DFT results

## gas-phase reaction SiH3(OSiH3) → SiH2(OSiH3) + H
ωB97M-V//PBE0-D3(BJ) results
bond dissociation enthalpy, ΔH_298: 391.2 kJ/mol
reaction Gibbs free energy at 298 K and 1 bar: 353 kJ/mol
reaction Gibbs free energy at 500 K and 1 bar: 326 kJ/mol
reaction Gibbs free energy at 700 K and 1 bar: 298 kJ/mol

## gas-phase reaction TiCl3(OiPr) → TiCl2(OiPr) + Cl
ωB97M-V//PBE0-D3(BJ) results
bond dissociation enthalpy, ΔH_298: 371.8 kJ/mol
reaction Gibbs free energy at 298 K and 1 bar: 328 kJ/mol
reaction Gibbs free energy at 500 K and 1 bar: 298 kJ/mol
reaction Gibbs free energy at 700 K and 1 bar: 269 kJ/mol

## the gas-phase reaction TaMeCl4 → TaCl4 + Me
ωB97M(2)//PBE0-D3(BJ) results
bond dissociation enthalpy, ΔH_298: 232.6 kJ/mol

## gas-phase reaction ZnMe(NHEt) → ZnMe + NHEt
PBE0-D3(BJ) results
remark: not checked against measurements
bond dissociation enthalpy, ΔH_298: 304.5 kJ/mol
entropy of reaction, ΔS_rxn (T = 298 K, P = 1 bar): 150 J/(mol K)

## the gas-phase reaction TiFCl3 → TiFCl2 + Cl
r2SCAN-D4//PBE0-D3(BJ) results
bond dissociation enthalpy, ΔH_298: 409.8 kJ/mol

## gas-phase reaction CoCp(CO)(py) → CoCp(py) + CO, py: pyridine
ωB97M-V//PBE0-D3(BJ) results
remark: this method missed its lab check; a ground state's spin is unsure
bond dissociation enthalpy, ΔH_298: 99.6 kJ/mol
reaction Gibbs free energy at 298 K and 1 bar: 58 kJ/mol
reaction Gibbs free energy at 500 K and 1 bar: 29 kJ/mol
reaction Gibbs free energy at 700 K and 1 bar: 0.0 kJ/mol

## gas-phase reaction SbMe2(OSiMe3) → SbMe2 + OSiMe3
PBE0-D3(BJ) results
remark: not checked against measurements
bond dissociation enthalpy, ΔH_298: 348.5 kJ/mol
entropy of reaction, ΔS_rxn (T = 298 K, P = 1 bar): 176 J/(mol K)

## gas-phase reaction Ti(NH2)(NMe2)3 → Ti(NH2)(NMe2)2 + NMe2
CCSD(T)//PBE0-D3(BJ) results
remark: not checked against measurements
bond dissociation enthalpy, ΔH_298: 343.6 kJ/mol

## the gas-phase reaction Fe(vtms)(CO)4 → Fe(CO)4 + SiMe3(vinyl), vtms: vinyltrimethylsilane
ωB97M(2)//PBE0-D3(BJ) results
remark: this method missed its lab check; far from the other functionals; a ground state's spin is unsure
bond dissociation enthalpy, ΔH_298: 228.0 kJ/mol

## the gas-phase reaction GaBr3(thf) → GaBr3 + THF, thf: tetrahydrofuran
r2SCAN-D4//PBE0-D3(BJ) results
remark: this method missed its lab check
bond dissociation enthalpy, ΔH_298: 105.9 kJ/mol

## the gas-phase reaction Ag(dmae) → Ag + dmae, dmae: 2-dimethylaminoethoxo
PBE0-D3(BJ) results
remark: not checked against measurements
bond dissociation enthalpy, ΔH_298: 184.6 kJ/mol
entropy of reaction, ΔS_rxn (T = 298 K, P = 1 bar): 136 J/(mol K)

## the gas-phase reaction IrCp(CO)(OH2) → IrCp(CO) + H2O
ωB97M-V//PBE0-D3(BJ) results
remark: not checked against measurements; a ground state's spin is unsure
bond dissociation enthalpy, ΔH_298: 79.9 kJ/mol
reaction Gibbs free energy at 298 K and 1 bar: 34 kJ/mol
reaction Gibbs free energy at 500 K and 1 bar: 3 kJ/mol
reaction Gibbs free energy at 700 K and 1 bar: -27 kJ/mol

## gas-phase reaction SiH3(OSiMe3) → SiH3 + OSiMe3
r2SCAN-D4//PBE0-D3(BJ) results
remark: not checked against measurements
bond dissociation enthalpy, ΔH_298: 500.9 kJ/mol

## gas-phase reaction LaCl2(NEtMe) → LaCl2 + NEtMe
ωB97M-V//PBE0-D3(BJ) results
remark: not checked against measurements
bond dissociation enthalpy, ΔH_298: 374.7 kJ/mol
reaction Gibbs free energy at 298 K and 1 bar: 322 kJ/mol
reaction Gibbs free energy at 500 K and 1 bar: 284 kJ/mol
reaction Gibbs free energy at 700 K and 1 bar: 246 kJ/mol

## gas-phase reaction Ge(OiPr)2 → Ge(OiPr) + OiPr
PBE0-D3(BJ) results
remark: not checked against measurements
bond dissociation enthalpy, ΔH_298: 375.2 kJ/mol
entropy of reaction, ΔS_rxn (T = 298 K, P = 1 bar): 185 J/(mol K)

## the gas-phase reaction BPh3 → BPh2 + Ph
ωB97M(2)//PBE0-D3(BJ) results
remark: not checked against measurements
bond dissociation enthalpy, ΔH_298: 500.0 kJ/mol

## gas-phase reaction W(iBu)F5 → WF5 + iBu
CCSD(T)//PBE0-D3(BJ) results
bond dissociation enthalpy, ΔH_298: 194.8 kJ/mol

## gas-phase reaction SnMe3(iBu) → SnMe3 + iBu
CCSD(T)//PBE0-D3(BJ) results
bond dissociation enthalpy, ΔH_298: 285.5 kJ/mol

## the gas-phase reaction GeF4(OMe2) → GeF4 + Me2O
r2SCAN-D4//PBE0-D3(BJ) results
remark: not checked against measurements
bond dissociation enthalpy, ΔH_298: 46.5 kJ/mol

## gas-phase reaction GeCl3(NEtMe) → GeCl3 + NEtMe
r2SCAN-D4//PBE0-D3(BJ) results
remark: not checked against measurements
bond dissociation enthalpy, ΔH_298: 266.4 kJ/mol

## gas-phase reaction LaCp3(NHMe2) → LaCp3 + HNMe2
PBE0-D3(BJ) results
remark: not checked against measurements
bond dissociation enthalpy, ΔH_298: 78.9 kJ/mol
entropy of reaction, ΔS_rxn (T = 298 K, P = 1 bar): 165 J/(mol K)

## gas-phase reaction AlH3(SMe2) → AlH3 + Me2S
r2SCAN-D4//PBE0-D3(BJ) results
remark: this method missed its lab check
bond dissociation enthalpy, ΔH_298: 98.0 kJ/mol

## the gas-phase reaction SnF4(thf) → SnF4 + THF, thf: tetrahydrofuran
PBE0-D3(BJ) results
remark: not checked against measurements
bond dissociation enthalpy, ΔH_298: 92.6 kJ/mol
entropy of reaction, ΔS_rxn (T = 298 K, P = 1 bar): 153 J/(mol K)

## gas-phase reaction Co(CF3)(CO)4 → Co(CF3)(CO)3 + CO
ωB97M(2)//PBE0-D3(BJ) results
remark: this method missed its lab check; a ground state's spin is unsure
bond dissociation enthalpy, ΔH_298: 181.2 kJ/mol

## gas-phase reaction GeMeF3 → GeMeF2 + F
ωB97M(2)//PBE0-D3(BJ) results
bond dissociation enthalpy, ΔH_298: 541.2 kJ/mol

## gas-phase reaction Y(vinyl)Cl2 → YCl2 + vinyl
r2SCAN-D4//PBE0-D3(BJ) results
remark: not checked against measurements
bond dissociation enthalpy, ΔH_298: 323.7 kJ/mol

## gas-phase reaction MoCl2 → MoCl + Cl
CCSD(T)//PBE0-D3(BJ) results
bond dissociation enthalpy, ΔH_298: 378.3 kJ/mol

## the gas-phase reaction Si(iPr)F3 → SiF3 + iPr
CCSD(T)//PBE0-D3(BJ) results
bond dissociation enthalpy, ΔH_298: 395.3 kJ/mol

## the gas-phase reaction SbMe2(NEtMe) → SbMe2 + NEtMe
CCSD(T)//PBE0-D3(BJ) results
remark: not checked against measurements
bond dissociation enthalpy, ΔH_298: 224.9 kJ/mol

## the gas-phase reaction Co(CO)2(NO)(N2) → Co(CO)(NO)(N2) + CO
r2SCAN-D4//PBE0-D3(BJ) results
remark: this method missed its lab check; the functionals disagree widely; the program warned about an electronic state
bond dissociation enthalpy, ΔH_298: 174.7 kJ/mol

## gas-phase reaction NbPhCl4 → NbCl4 + Ph
PBE0-D3(BJ) results
remark: not checked against measurements
bond dissociation enthalpy, ΔH_298: 200.4 kJ/mol
entropy of reaction, ΔS_rxn (T = 298 K, P = 1 bar): 182 J/(mol K)

## gas-phase reaction AlCl2(NEt2) → AlCl2 + NEt2
ωB97M-V//PBE0-D3(BJ) results
remark: not checked against measurements
bond dissociation enthalpy, ΔH_298: 389.3 kJ/mol
reaction Gibbs free energy at 298 K and 1 bar: 333 kJ/mol
reaction Gibbs free energy at 500 K and 1 bar: 294 kJ/mol
reaction Gibbs free energy at 700 K and 1 bar: 254 kJ/mol